When BaAl$_4$ [I4/mmm] is calculated with MS2, the DOS within ~0.4 eV of E$_F$ is 0.258 states/eV per atom.
We ran r2SCAN on In substituting for Si in TiSiC2 [P63mc] (1 in 8) and found that its substitutional energy is 3.28 eV.
When the (100) surface plane of strontium trisulfide (SrS$_3$) [Aea2] (slab thickness = 6.7 Å) is calculated with HISS, the computed electronic band gap is 2.75 eV.
When the neutral Se$_{\mathrm{Sb}}$ defect in In$_3$SbSe$_2$ [I4/mmm] (30-atom host supercell) is calculated with r2SCAN, the average nearest-neighbor outward relaxation at the defect site is -0.033 Å and the maximum change in position of a host atom is 0.060 Å.
When the neutral Li$_{\mathrm{i}}$ defect in sodium yttrium oxide (NaYO$_2$) [C2/c] (32-atom cell, μ$_i$ = μ$_i$(pure element)) is calculated with vdW-DF-C09 (remark: doubtful: it includes the strain energy of another functional's geometry), the formation energy is 2.49 eV.
When the C$_{\mathrm{P}}$ defect (site 1 of 3) in Ta$_5$NbAs$_3$P$_3$ [P3m1] (1/9 substitution) is calculated with PET-MAD-S 1.6 (machine-learned potential), the substitutional energy is 1.94 eV.
When the Ti$_5$In$_2$Sn(100) surface [I4/mmm] (slab thickness = 8.3 Å) is calculated with r2SCAN, the mean NN distance is 2.857 Å, the distance between the top and bottom atomic planes of the slab is 6.637 Å and the shortest interatomic distance is 2.777 Å.
When Zr$_4$NiS$_8$ [C2/m] is calculated with PBEsol+DMFT, the largest long-lived d-shell local moment in the paramagnetic state is 0.386 Bohr magnetons, the largest instantaneous d-shell magnetic moment is 1.060 Bohr magnetons and the ratio of the quasiparticle effective mass to the band mass is 1.685.
We ran HISS on the ordered Mg$_{0.5}$Zn$_{0.5}$HfPt$_2$(10-10) surface [R-3m] (slab thickness = 5.2 Å) and found that its work function φ is 4.17 eV.
When Sc2VFeO6 [P21/c] is calculated with WC (remark: doubtful: it includes the strain energy of another functional's geometry), the heat of formation is -2.80 eV atom⁻¹.
When tetragonal molybdenum digermanide is calculated with r2SCAN, the DOS within ~0.2 eV of E$_F$ is 0.156 states/eV per atom and the mean carrier speed at the Fermi energy is 4.218 10⁵ m/s.
When ZrTaSi [P4/nmm] is calculated with r2SCAN, the atomic volume is 18.2 Å³ per atom.